| Compound | Symmetry | Theory | Direct absorption onset at α = 1 μm⁻¹ [eV] | Calculated blueshift of the absorption onset from the bandgap [eV] | Direct absorption onset at α = 10 μm⁻¹ [eV] | Direct-transition absorption coefficient α(589 nm) [per μm] | Photovoltaic efficiency limit of a 0.5 μm film from direct optical transitions [%] |
|---|---|---|---|---|---|---|---|
| BaFeO2Br | C2/m | r²SCAN+U shifted to the HSE06 gap | 3.51 | 0.00 | 3.77 | 0.00 | 1.1 |
| Pb$_2$NbO$_8$Se$_2$Cl | P2$_1$ | r²SCAN shifted to the HSE06 gap | 4.25 | 0.66 | 4.92 | 0.00 | 0.1 |
| Cs$_8$H$_5$F$_3$ | R$\bar{3}$m | r²SCAN+rVV10 shifted to the HSE06 gap | 3.63 | 0.06 | 4.61 | 0.00 | 0.7 |
| Rb2Tl2PdO6 | C2/m | r²SCAN shifted to the HSE06 gap | 3.38 | 0.50 | 3.55 | 0.00 | 1.7 |
| Na$_2$CoCl$_4$ (sodium tetrachlorocobaltate) | Pnma | r²SCAN+U shifted to the HSE06 gap | 4.74 | 0.03 | 5.01 | 0.00 | 0.0 |
| Ca2MgCl6 | C2/m | r²SCAN+rVV10 shifted to the HSE06 gap | 6.68 | 0.15 | 7.32 | 0.00 | 0.0 |
| C$_{10}$H$_{21}$ClCuN$_3$Si | P$\bar{1}$ | r²SCAN+rVV10 shifted to the HSE06 gap | 5.11 | 0.07 | 5.48 | 0.00 | 0.0 |
| PbH$_2$F$_6$ | C2/c | r²SCAN+rVV10 shifted to the HSE06 gap | 4.38 | 0.03 | 4.82 | 0.00 | 0.0 |